baddeleyite-type HfO₂, Moᵢ center, charge -3, spin 1/2, about C1 symmetry, nucleus: Mo with 4 O at 2.10 to 2.23 Å and 6 Hf at 2.55 to 2.75 Å, part of the defect and with the most spin / r2SCAN on HSE06 geometries (remark: transition-metal guests' couplings missed their lab check; this charge is never the stable one; the orbital term is left out, and may be large) / isotropic ⁹⁵Mo hyperfine coupling a: -170 MHz / axial ⁹⁵Mo hyperfine coupling b (A∥ = a + 2b): -17.2 MHz